Simulation summary

Calculations on monoclinic Ca1 Mg3 Pt1 (space group P2₁/m) with DFT-r2SCAN yield a field gradient Vzz (Pt) of 15.2 ×10²¹ V/m² and a field gradient's asymmetry (Pt) of 0.65.
Calculations on orthorhombic Ir2 Mg1 Sr2 (space group Immm) with DFT-r2SCAN yield a field gradient Vzz (Ir) of -16.4 ×10²¹ V/m², a field gradient's asymmetry (Ir) of 0.64, a quadrupole coupling size (Ir) of 324 MHz and a highest NQR line (Ir) of 173 MHz.
Calculations on orthorhombic Pd1 Pt1 Zr2 (space group Amm2) with DFT-r2SCAN yield a field gradient Vzz (Pt) of 28.4 ×10²¹ V/m² and a field gradient's asymmetry (Pt) of 0.38.
With DFT-r2SCAN, we obtain for Zr2PtGe (space group P21/m) a field gradient Vzz (Pt) of 10.4 ×10²¹ V/m² and a field gradient's asymmetry (Pt) of 0.31.
Calculations on tetragonal In1 Mn1 Pt1 Rh1 (space group I4̄m2) with DFT-r2SCAN yield a field gradient Vzz (Pt) of 14.7 ×10²¹ V/m² and a field gradient's asymmetry (Pt) of 0.00.
With r²SCAN+rVV10, we obtain for monoclinic Au1 Ga5 Te8 (space group C2) a field gradient Vzz (Au) of 2.19 ×10²¹ V/m², a field gradient's asymmetry (Au) of 0.40, a quadrupole coupling size (Au) of 29.0 MHz and a highest NQR line (Au) of 14.9 MHz.
Calculations on tetragonal Ca1 Hf1 Ir2 Nb1 (space group I4̄m2) with DFT-r2SCAN yield a field gradient Vzz (Ir) of -23.7 ×10²¹ V/m², a field gradient's asymmetry (Ir) of 0.22, a quadrupole coupling size (Ir) of 468 MHz and a highest NQR line (Ir) of 236 MHz.
Calculations on rhombohedral Au1 Ba8 Pd3 (space group R3̄m) with r²SCAN+rVV10 yield a field gradient Vzz (Au) of -6.19 ×10²¹ V/m² and a field gradient's asymmetry (Au) of 0.00.
Calculations on tetragonal Ni1 Pt2 Zr1 (space group I4/mmm) with DFT-r2SCAN yield a field gradient Vzz (Pt) of 13.1 ×10²¹ V/m² and a field gradient's asymmetry (Pt) of 0.00.
Calculations on monoclinic In1 Mg8 Pt2 (space group C2/m) with DFT-r2SCAN yield a field gradient Vzz (Pt) of 7.02 ×10²¹ V/m² and a field gradient's asymmetry (Pt) of 0.27.
With DFT-r2SCAN, we obtain for monoclinic La4 Ni1 Te1 (space group P2₁/m) a field gradient Vzz (Ni) of 7.35 ×10²¹ V/m², a field gradient's asymmetry (Ni) of 0.11, a quadrupole coupling size (Ni) of 28.8 MHz, a highest NQR line (Ni) of 14.4 MHz, a field gradient Vzz (Te) of -7.58 ×10²¹ V/m² and a field gradient's asymmetry (Te) of 0.22.
Calculations on Mg2PtAu4 (space group I4/mmm) with DFT-r2SCAN yield a field gradient Vzz (Au) of -27.5 ×10²¹ V/m², a field gradient's asymmetry (Au) of 0.80, a quadrupole coupling size (Au) of 364 MHz and a highest NQR line (Au) of 201 MHz.
Calculations on monoclinic Ag2 Au1 Te2 (space group C2/m) with r²SCAN+rVV10 yield a field gradient Vzz (Au) of 20.0 ×10²¹ V/m², a field gradient's asymmetry (Au) of 0.07, a quadrupole coupling size (Au) of 264 MHz and a highest NQR line (Au) of 132 MHz.
With DFT-r2SCAN, we obtain for Y2Ir3PtAl4 (space group P-4m2) a field gradient Vzz (Pt) of 24.1 ×10²¹ V/m² and a field gradient's asymmetry (Pt) of 0.00.
With DFT-r2SCAN, we obtain for tetragonal Hg2 Mg1 (space group I4/mmm) a field gradient Vzz (Hg) of -18.2 ×10²¹ V/m² and a field gradient's asymmetry (Hg) of 0.00.
With DFT-r2SCAN, we obtain for tetragonal Au3 Ga4 Ir1 Y2 (space group P4̄m2) a field gradient Vzz (Ir) of -11.8 ×10²¹ V/m², a field gradient's asymmetry (Ir) of 0.00, a quadrupole coupling size (Ir) of 232 MHz and a highest NQR line (Ir) of 116 MHz.
With DFT-r2SCAN, we obtain for rhombohedral In1 Ir1 Se3 (space group R3̄) a field gradient Vzz (Ir) of 3.39 ×10²¹ V/m² and a field gradient's asymmetry (Ir) of 0.00.
Calculations on monoclinic Cs2 O6 Os1 Tl3 (space group C2/m) with DFT-r2SCAN yield a field gradient Vzz (Os) of 15.5 ×10²¹ V/m² and a field gradient's asymmetry (Os) of 0.79.
Calculations on orthorhombic Au1 Cs1 Se1 (space group Cmcm) with r²SCAN+rVV10 yield a field gradient Vzz (Au) of -49.9 ×10²¹ V/m² and a field gradient's asymmetry (Au) of 0.13.
Calculations on orthorhombic Au2 Sc7 Se2 (space group Imm2) with DFT-r2SCAN yield a field gradient Vzz (Au) of 21.7 ×10²¹ V/m², a field gradient's asymmetry (Au) of 0.52, a quadrupole coupling size (Au) of 287 MHz and a highest NQR line (Au) of 150 MHz.
With r²SCAN+rVV10, we obtain for rhombohedral Hg1 I6 K2 Zr1 (space group R3) a field gradient Vzz (Hg) of 5.72 ×10²¹ V/m², a field gradient's asymmetry (Hg) of 0.00, a quadrupole coupling size (Hg) of 53.5 MHz and a highest NQR line (Hg) of 26.8 MHz.
Calculations on rhombohedral In1 Pt1 Rh2 Sc4 (space group R3̄m) with DFT-r2SCAN yield a field gradient Vzz (Pt) of 4.64 ×10²¹ V/m² and a field gradient's asymmetry (Pt) of 0.00.
With DFT-r2SCAN, we obtain for hexagonal Au1 La1 Sn1 (space group P6₃/mmc) a field gradient Vzz (La) of 0.20 ×10²¹ V/m², a quadrupole coupling size (La) of 0.996 MHz, a highest NQR line (La) of 0.213 MHz, a field gradient Vzz (Au) of 36.6 ×10²¹ V/m² and a field gradient's asymmetry (Au) of 0.00.
With DFT-r2SCAN, we obtain for hexagonal Ir3 La2 Ru1 (space group P6₃/mmc) a field gradient Vzz (Ru) of -4.70 ×10²¹ V/m².